r²SCAN+U gives a (01-12)-oriented surface of delafossite CoPtO2 (top layer O, then CoPt) an isotropic part of the surface stress tensor (positive for tension) of 1.6 N/m.
r2SCAN gives Y2Fe17C3 [R-3m] an E_f of -0.06 eV/atom.
r²SCAN with HSE06 band edges predicts that a Se-on-Al antisite defect (SeAl) in ordered AgAlSe1.5S0.5 [C2] has a N_unpaired (q = +1) of 0.00, a N_unpaired (q = 0) of 1, a N_unpaired (q = -1) of 0.00, a N_unpaired (q = -2) of 1 and a N_unpaired (q = -3) of 0.00.
HSE06 gives a substitutional Mo impurity at the Te site (MoTe) in beta-TeO3 a (+/0) level relative to the valence band maximum of 0.72 eV and a (+/0) level's depth below the conduction band minimum of 2.21 eV.